isolated neutral Sn–Bi atom pair, b = 0 trajectory on the lowest electronic state found, as a function of relative translational energy; scalar-relativistic ωB97M-V (remark: not checked against measurements; lacks spin-orbit coupling, which matters here); r<sub>min</sub>(E = 1 eV): 2.107 angstrom; r<sub>min</sub>(E = 3 eV): 2.007 angstrom; r<sub>min</sub>(E = 10 eV): 1.814 angstrom; r<sub>min</sub>(E = 30 eV): 1.578 angstrom; r<sub>min</sub>(E = 100 eV): 1.295 angstrom
dissociation of adsorbed BI<sub>3</sub> into adsorbed BI<sub>2</sub> and I on B-precovered Mo(110) (23.2 B atoms per nm²), 1.12 nm² of surface per periodic cell; harmonic transition-state theory on RPBE//rev-vdW-DF2 (remark: an adsorbed state may be short-lived); log10 of the forward rate constant in s⁻¹ at 200 °C: 11.7; log10 of the forward rate constant in s⁻¹ at 300 °C: 11.8; log10 of the forward rate constant in s⁻¹ at 400 °C: 11.9
the gas-phase dissociation AlH3(NH3) → AlH3 + NH3; B2GP-PLYP-D3(BJ)//ωB97X-D3(BJ) (remark: not checked against measurements); bond dissociation energy at 0 K: 1.11 eV
OH⁻-induced splitting of the Si–N bond of the water-solvated silicon nitride cluster SiF<sub>3</sub>-N(SiH<sub>3</sub>)<sub>2</sub>, microsolvated by 3 extra waters, 1 mol/L etchant, associative route; ωB97M-V/C-PCM//B3LYP-D4 (remark: this method missed its lab check; the change with temperature is unreliable; ωB97M-V's Si-N barriers are far below those from measured etch rates); log10 of the pseudo-first-order Eyring rate constant per bond in s⁻¹ at 80 °C and 1 mol/L etchant: 0.1
gaseous Ru(CNMe)⁺, quartet, cation of: (methyl isocyanide)ruthenium; ωB97X-D3(BJ); Hirshfeld partial charge on ruthenium: 0.72 e; Hirshfeld charge on the methyl isocyanide ligand: 0.28 e; Hirshfeld spin density on Ru: 2.94; Hirshfeld spin population on the methyl isocyanide ligand: 0.06
non-crystalline In–Ga–Zn oxide with [In]:[Ga]:[Zn] = 4:1:1, O atom (neighbours In at 2.03 Å (which has 5 O), In at 2.09 Å (5 O), In at 2.19 Å (6 O); 2.68 Å from the defect) at an O vacancy (charge +2; the missing O was bonded to 3 In and 1 Ga; nearest metals Ga at 2.1 Å, In at 2.5 Å, In at 2.5 Å, In at 2.6 Å and Zn at 2.8 Å), spectrum broadened by 1 eV, photon energies calibrated using the experimental ZnO peak; LAK with a full core hole on r²SCAN geometries (remark: not checked against measurements; a learned potential made the glass); O K-edge XANES peak height (absolute cross section, peak 1 of 4): 0.67 Mb; σ<sub>peak</sub> (O K-edge, 2nd of 4 peaks): 0.63 Mb; absolute height of the 3rd of 4 oxygen K-edge absorption peaks: 0.77 Mb; O K-edge absorption cross section at the 4th of 4 peaks: 0.82 Mb
β-ZrF4(100), reaction Zr* + 4 F* + 2 pyridine(g) → Zr vacancy + ZrF4(py)2(g) (py = pyridine) at a top Zr atom (originally bonded to 6 F), 1.54 nm² cell; r²SCAN+rVV10 (remark: not checked against measurements); energy of the overall reaction per atom removed: 1.30 eV
Y-site vacancy at the Y-terminated surface of the CrB-type YSi(010) slab, ideal surface with the energetically preferred termination; RPBE + transition-state theory with r²SCAN vibrations (remark: the same calculation in r2SCAN missed its lab check on pure metals' adatoms; uses lower magnetic states in which it wasn't relaxed; this ideal face wouldn't be stable in equilibrium); log10 of the in-plane defect diffusivity perpendicular to [001] in cm²/s at 300 °C: -24.4; log₁₀ δD (surface mass transport, cm³/s, 100 °C, across [001], stoichiometric): -51.7; log₁₀ δD (surface mass transport, cm³/s, 300 °C, across [001], stoichiometric): -36.8; log₁₀ δD (surface mass transport, cm³/s, 400 °C, across [001], stoichiometric): -32.7
(3-aminopropyl)triethoxysilane adsorbed on Si(100)-(2×1), with one H on each dimer atom, 0.42 intact molecules per nm²; r²SCAN+rVV10; surface deformation energy: 0.02 eV; adsorbate distortion energy: 0.01 eV; adsorbate-surface interaction energy relative to the deformed fragments: -0.67 eV; nonlocal correlation contribution to the adsorption energy (dispersion): -0.42 eV
aqueous-phase reaction between H<sub>3</sub>PO<sub>4</sub> and SiH<sub>3</sub>(OH) forming H<sub>2</sub>O and P(O)(OH)<sub>2</sub>(OSiH<sub>3</sub>), 1 mol dm⁻³ in pure water, undissociated forms, no explicit solvent; ωB97M-V/SMD//B3LYP-D4 (remark: checked against only a few measurements); Gibbs free energy of reaction at 25 °C: 2.5 kJ/mol; electronic energy difference ΔE<sub>el</sub> (products minus reactants): -10.7 kJ/mol
HfCl<sub>4</sub> adsorption complex on O-terminated TiN(111), with the O overlayer continuing the N sublattice at 1 ML and one third of its atoms bonded to H, 1.08 intact molecules per nm²; RPA@PBEsol//r²SCAN+rVV10 (remark: not checked against measurements; an idealized termination); binding energy to the surface (negative if bound): -1.15 eV
amorphous HfO<sub>2</sub> with 6.7 OH/nm², reaction EtOH → OEt* + H* (by O-H scission; EtOH = ethanol), cell footprint 1.19 nm²; HSE06-D3(BJ)//r²SCAN+rVV10 (remark: r2SCAN+rVV10 missed its lab check on barriers; one patch of a glass that a learned potential made); activation barrier relative to the adsorbed state: 0.59 eV; transition-state energy relative to the separated reactants: -0.57 eV
zincblende GeSi, ordered structure model; HSE06 hybrid DFT; distance between Ge and its 4 nearest Si neighbours: 2.40 angstrom; stretching force constant between germanium and each of its 4 nearest silicon atoms: 7.7 eV/Å²
non-crystalline In–Ga–Zn oxide with [In]:[Ga]:[Zn] = 3:1:2, O atom (bonded to 2 In and 2 Zn at 2.05 to 2.18 Å), melt-quench model no. 4, without defects; r²SCAN with semicore states (remark: such values missed their lab check; a learned potential made the glass); ¹⁷O C_Q: -1.56 MHz
non-crystalline InGaZnO<sub>4</sub>, O atom (neighbours Ga at 1.88 Å (which has 4 O), Ga at 1.96 Å (4 O), In at 2.16 Å (6 O), In at 2.44 Å (4 O); 4.36 Å from the defect) at an O vacancy holding one H (charge 0; as H on metal; the missing O was bonded to 1 Ga and 2 Zn; nearest metals Ga at 1.7 Å, Zn at 2.1 Å, In at 2.6 Å, Zn at 3.0 Å and Zn at 3.4 Å); LAK on r²SCAN geometries (remark: not checked against measurements; a learned potential made the glass; this form is never the stable one in HSE06); one-third of the trace of the ¹⁷O hyperfine tensor: -89.0 MHz; principal ¹⁷O HFCC (smallest in magnitude): -79.0 MHz; ¹⁷O hyperfine principal value (intermediate in magnitude): -79.0 MHz; largest-magnitude ¹⁷O A-tensor principal component: -110 MHz
m-ZrO<sub>2</sub> (-101) slab in vacuum (P21/c, 12 cation layers), unpassivated; r²SCAN+rVV10 (remark: not checked against measurements); out-of-plane distance between metal-ion layers 1 and 2, numbered from each free surface and averaged over the two: 1.739 angstrom; out-of-plane distance between metal-ion layers 2 and 3, numbered from each free surface and averaged over the two: 1.863 angstrom; out-of-plane distance between metal-ion layers 3 and 4, numbered from each free surface and averaged over the two: 2.018 angstrom; out-of-plane distance between metal-ion layers 4 and 5, numbered from each free surface and averaged over the two: 1.947 angstrom; out-of-plane distance between metal-ion layers 5 and 6, numbered from each free surface and averaged over the two: 1.972 angstrom; out-of-plane distance between metal-ion layers 6 and 7, numbered from each free surface and averaged over the two: 1.984 angstrom
non-crystalline In–Ga–Zn oxide with [In]:[Ga]:[Zn] = 2:1:3, O atom (bonded to 3 In and 1 Ga; 3.67 Å from the defect) at an O vacancy holding one H (charge -1; as H on metal; the missing O was bonded to 1 In and 2 Zn; nearest metals Zn at 1.9 Å, Zn at 2.2 Å, In at 2.4 Å, In at 2.8 Å and Zn at 3.1 Å); r2SCAN meta-GGA (remark: not checked against measurements; a learned potential made the glass; it may ionize in a larger cell; metals trap two of the electrons, and in HSE06 such forms are almost never as stable as charge +1; without the cell's charged background, about 0.2 eV higher per unit of positive charge; with the core hole its sign may differ); initial-state O 1s core-level shift (CLS) from the mean O binding energy in the defect-free film: 0.39 eV; initial-state ΔBE(O 1s) vs. the same atom without the defect: -0.09 eV
aqueous Sn(OH)<sub>3</sub>-OSn(OH)<sub>3</sub> + H<sub>2</sub>O<sub>2</sub> reaction (Sn–O cleaved, etchant O–O bond preserved, SnO<sub>2</sub> cluster model), 3 added explicit waters, c(etchant) = 1 mol/L, via initial addition of the new group to the metal; PBE0-D3(BJ)/SMD//B3LYP-D4 (remark: this method missed its lab check; the change with temperature is unreliable; the metal has fewer neighbors than in many solids, so may react far more easily than its film; the metal may hold too few waters; ωB97M-V's barriers on metals are below measured ones; forms with a further bridge, which can be much lower, were left out); log10 of the pseudo-first-order Eyring rate constant per bond in s⁻¹ at 80 °C and 1 mol/L etchant: 6.0
Al interstitial in a-TiO<sub>2</sub>, q = +3, ensemble mean over amorphous models, lowest-energy site in each; r2SCAN meta-GGA (remark: this method missed its lab check; a learned potential made the glass); NN distance around Al: 1.81 angstrom
MgO (Fm-3m), vacancy of O next to a vacancy of O, in its lowest form at each charge; HSE06 hybrid DFT (remark: the pair may not be bound; a doubtful electronic state; not checked against measurements); relaxation volume in charge state +2 with the Fermi level at the valence band maximum: 6.9 Å³; relaxation volume of the defect with charge +2, electron chemical potential at the CBM: 27.5 Å³; (dE_f/dε_∥)_min over orientations, (001) biaxial strain, tension positive, q = +2, E<sub>F</sub> = E<sub>VBM</sub>: -99 meV/%; upper bound over defect orientations of the formation energy change per unit tensile biaxial strain in the (001) plane, charge +2, Fermi level at VBM: -95 meV/%; strain sensitivity of the defect formation energy under [110] uniaxial tensile stress, signed minimum over orientations (q = +2, Fermi level at VBM): -51 meV/%; max ∂E<sub>form</sub>/∂ε for [110] uniaxial stress, tension positive, maximum taken over orientations, charge state q = +2, ε<sub>F</sub> = VBM: -39 meV/%
Ca and Hf co-doped wurtzite AlN (4.17% and 4.17% of cation sites, respectively), zero external stress, single Al<sub>44</sub>Ca<sub>2</sub>Hf<sub>2</sub>N<sub>48</sub> SQS cell, lowest-lying free (unconstrained) switching path found, 48-f.u. cell; HSE06 on r²SCAN+rVV10 geometries (remark: not checked against measurements); activation barrier for ferroelectric switching: 76.5 meV per formula unit
gas-phase reaction Ir(CH<sub>2</sub>CHCH<sub>2</sub>)(CO)<sub>3</sub> + HCOOH → Ir(HCOO)(CO)<sub>3</sub> + CH<sub>3</sub>CHCH<sub>2</sub>; PW6B95-D3(BJ)//ωB97X-D3(BJ) (remark: the same calculation in ωB97M-V missed its lab check on activation energies); enthalpy barrier at 298 K with respect to the free reactants on the singlet potential energy surface: 98.0 kJ/mol
gas-phase ion-pair process e⁻ + ZrF<sub>3</sub>(OH) → ZrF<sub>3</sub>⁺ + OH⁻ + e⁻; r²SCAN-D4//ωB97X-D3(BJ) (remark: not checked against measurements); 0 K thermochemical limit for the reaction: 11.66 eV
clean (0001) surface of ruthenium, HfCl4 adsorbed on a full inhibitor layer of CF3COOH (bound by CF3COOH → C2O2F3* + ½ H2; 6.3 per nm²), 1.57 nm² supercell, gas pressure 10 Pa; transition-state theory on optB88-vdW//r²SCAN+rVV10 (remark: not checked against measurements; with estimated vibrations); log10 of the equilibrium fractional coverage by the intact molecule at 250 °C, ignoring reactions: -9.1
O segregant at the Σ11 (332)[1-10] STGB in fcc Cu, Cu substitutional site, 0.9 Å off the boundary plane, 1 solute/1.20 nm²; r2SCAN meta-GGA (remark: this method missed its lab check; the solute relaxes over 1 Å off that site); E<sub>seg</sub> relative to an interstitial site in bulk Cu (negative if bound): -0.60 eV
gaseous Zr2(C8H14NO2)2(OiPr)6 (C8H14NO2 has SMILES COCCN=C(C)C=C(C)[O-]), from the crystal with space group P-1, 1 formula unit per primitive cell; rev-vdW-DF2; dipole moment magnitude: 0.00 D; average Zr–O bond length: 2.091 angstrom; average Zr–N bond length: 2.355 angstrom; mean bridged Zr-Zr distance: 3.575 Å
additional Cl atom in a-Ti<sub>42</sub>Si<sub>8</sub>N<sub>50</sub>, mean over cells, at the highest saddle of the easiest endless path; r2SCAN meta-GGA (remark: a learned potential made the glass); distance from Cl to the nearest host atom: 2.16 Å; coordination number of Cl: 4.7
cubic indium sesquioxide, interstitial hydrogen adjacent to a nitrogen-for-oxygen substitution (H<sub>i</sub>–N<sub>O</sub>), lowest-energy configuration for each charge state; HSE06 hybrid DFT (remark: not checked against measurements); defect relaxation volume for q = 0: 3.5 Å³; lower bound over defect orientations of the formation energy change per unit tensile biaxial strain in the (001) plane, defect charge 0: -53 meV/%; (dE_f/dε_∥)_max over orientations, (001) biaxial strain, tension positive, q = 0: -19 meV/%; strain derivative of the defect formation energy for uniaxial stress along [110] (tensile strain positive), charge state 0, minimum over defect orientations: -24 meV/%; dE_f/dε for uniaxial stress ∥ [110] (ε > 0 in tension, q = 0, max. over orientations): 0 meV/%
InAs (F-43m), twin lamella three spacings thick on (111), both faces together; r2SCAN meta-GGA; normal displacement across the fault (positive for expansion): 0.013 angstrom; −eΔφ across the fault, going toward the cation face (φ = electrostatic potential): 0.024 eV
pristine RuAl (110) facet, C atom (in CH3AlCl; bonded to 3 H and Al) of reacted AlMeCl2 (split into CH3AlCl (on Ru) and Cl (on Al and Ru)), surface coverage 1.00 nm⁻²; r²SCAN on r²SCAN+rVV10 geometries (remark: other products may be lower); ground-state partial charge on C from Bader analysis: -0.71 e; q<sub>Bader</sub>(C) with the core hole (hole charge included): -1.36 e; Bader electrons gained by the adsorbate upon core-hole creation (overestimates the charge transfer): 0.62
zinc-blende AlAs (F-43m), vacancy of Al next to a vacancy of As, in its lowest form at each charge; r2SCAN meta-GGA (remark: not checked against measurements); P<sub>min</sub> (q = 0), lowest principal value of the elastic dipole tensor P<sub>ij</sub> (P > 0 for expansion): -3.1 eV; intermediate eigenvalue of the elastic dipole tensor in charge state 0 (positive for lattice expansion): 1.7 eV; largest eigenvalue of the defect force-dipole tensor at charge 0 (positive when the defect expands the lattice): 1.7 eV
amorphous Si2N2O with 1.7 NH2, 3.4 OH and 3.4 NH per nm², band of the N-H stretch of hydrogen-bonded NH bonded to two Si (mixed with the O-H stretch of hydrogen-bonded OH bonded to Si; the higher in wavenumber of 2 such; one mode per cell), 1.2 nm² cell; rev-vdW-DF2 (remark: not checked against measurements; one small patch, and a learned potential made the glass); IR band intensity per simulation cell (electric field along the surface normal): 0.4 km/mol